First-principles data

## gaseous MoBr2
ωB97M-V//PBE0-D3(BJ) results
spin multiplicity of the ground state: 5

## diamond cubic Si in Fd-3m, #227, pair made of a substitutional Ge atom and a H interstitial, charge +1, atom: Si with 1 H at 1.56 Å and 3 Si at 2.33 to 2.34 Å, 1.6 Å from the defect
r2SCAN ΔSCF results
remark: such values missed their lab check; one k-point can split like atoms by about 0.3 eV; the frozen core may make Si's shifts 10 to 20% too large
Si 2p BE shift due to initial-state effects, relative to the perfect lattice: 0.87 eV

## amorphous indium gallium zinc oxide with an atomic ratio of In:Ga:Zn = 4:1:1, O atom (bonded to 3 In; 2.66 Å from the defect) at an O vacancy (charge 0; the missing O was bonded to 3 In and 1 Zn; nearest metals In at 1.7 Å, In at 2.1 Å, Zn at 2.3 Å, In at 2.4 Å and Zn at 3.3 Å)
r²SCAN results
remark: such values missed their lab check; a learned potential made the glass; it may ionize in a larger cell
oxygen-17 quadrupolar coupling C_Q: 1.66 MHz
asymmetry parameter of the nuclear quadrupole interaction: 0.52

## Al₃Hf₄ in P6/mmm, #191
r2SCAN + Boltzmann transport with electron-phonon scattering results
remark: this method missed its lab check
phonon-limited electrical resistivity along a at 295 K: 31.8 μΩ cm
ρph along the c axis at 295 K: 12.4 μΩ cm
phonon-limited ρ (295 K, from direction-averaged σ): 20.9 μΩ cm
electron mean free path at 295 K, ρλ/ρph: 10.6 nm